| Crystal | Symmetry | System | Method | Remark | Result |
|---|---|---|---|---|---|
| trigonal Te | P3121 | Cl on Te's site | DD-RSH-CAM | - | distance from the Cl atom to its nearest neighbour, Te (charge +1) 2.71 Å; displacement of the Cl atom from the lattice site (charge +1) 0.71 Å; distance from the Cl atom to its nearest neighbour, Te (charge 0) 2.52 Å; displacement of the Cl atom from the lattice site (charge 0) 0.65 Å; distance from the Cl atom to its nearest neighbour, Te (charge -1) 2.49 Å; displacement of the Cl atom from the lattice site (charge -1) 0.78 Å |
| cubic gallium monoarsenide | - | F-on-As substitution (F$_\text{As}$), neutral charge state, relaxed off-site F, interstitial-vacancy-like configuration | HSE06 (partly with r²SCAN force constants) + T-matrix and Boltzmann transport | the same calculation in r2SCAN missed its lab check | threshold defect concentration (lowering the lattice thermal conductivity at 300 K by 10%) 5.6e+18 cm⁻³; threshold defect concentration (lowering the lattice thermal conductivity at 300 K by 50%) 7.4e+19 cm⁻³ |
| α-NbPd$_3$ | - | r²SCAN geometry | DFT (PBEsol) | - | product ρλ of resistivity and mean free path (constant mean free path, along a) 11.7 ×10⁻¹⁶ Ω m²; product ρλ of resistivity and mean free path (constant mean free path, along c) 18.8 ×10⁻¹⁶ Ω m²; product ρλ of resistivity and mean free path (constant mean free path, from the conductivity's mean over directions) 13.4 ×10⁻¹⁶ Ω m² |
| dissociative electron attachment to gas-phase MoF$_2$(OH) yielding MoF(OH)⁻ + F | - | - | ωB97M-V//ωB97X-D3(BJ) | not checked against measurements; a ground state's spin is unsure | thermochemical threshold energy at 0 K 4.64 eV |
| bare Ru(0001) slab | - | (1,3-cyclohexadiene)(p-cymene)ruthenium adsorbed on a full inhibitor layer of acetylacetone (enol) (bound by Hacac → C5H7O2* + ½ H2; 2.5 per nm²), supercell area 1.57 nm², p$_{gas}$ = 10 Pa | transition-state theory on rev-vdW-DF2//r²SCAN+rVV10 | not checked against measurements; with estimated vibrations | log10 of the equilibrium fractional coverage by the intact molecule, ignoring reactions (250 °C) -7.3 |
| amorphous indium gallium zinc oxide with an atomic ratio of In:Ga:Zn = 1:4:1 | - | In atom (neighbours O at 2.06, 2.14, 2.24, 2.24 and 2.63 Å; nearest metal Ga at 3.01 Å; 1.98 Å from the defect) with the most spin in its sphere at an O vacancy (charge +1; the missing O was bonded to 1 In, 1 Ga and 1 Zn; nearest metals Ga at 1.7 Å, In at 2.0 Å, Zn at 2.5 Å, Ga at 3.2 Å and Ga at 3.5 Å) | HSE06 on r²SCAN geometries | not checked against measurements; a learned potential made the glass; this method's Ga and In couplings were 30 to 70% too small in two measured radicals; the isotropic part lacks core polarization; this form is never the stable one in HSE06 | isotropic ¹¹⁵In hyperfine coupling 2025 MHz; principal ¹¹⁵In hyperfine value (smallest in size) 1946 MHz; principal ¹¹⁵In hyperfine value (middle in size) 1948 MHz; principal ¹¹⁵In hyperfine value (largest in size) 2182 MHz |
| orthorhombic Hf$_{0.5}$Zr$_{0.5}$O$_2$(100)/amorphous SiO$_2$ stack | - | O atom (bonded to 1 Si at 1.61 Å and 1 Zr at 2.06 Å with an angle of 122°; 2.5 Å from the defect's centre; 0.5 Å into the amorphous SiO2 from the interface) at an O vacancy (charge -2; 1.8 Å into the orthorhombic Hf0.5Zr0.5O2 from the interface) in a stack | r²SCAN ΔSCF on HSE06 geometries | atoms' shifts narrowly missed their lab check; one small model of the interface; the alloy is an ordered stand-in; includes this model's interface dipole | core-level O 1s binding-energy shift (relative to the mean line inside the orthorhombic Hf0.5Zr0.5O2 without the defect) -0.85 eV |
| YAu$_2$ | #139 | - | r2SCAN meta-GGA | not checked against measurements | Fermi surface area summed over both spins 19.2 Å⁻²; mean Fermi velocity 7.81 ×10⁵ m/s; density of states at the Fermi level 0.347 states/(eV atom) |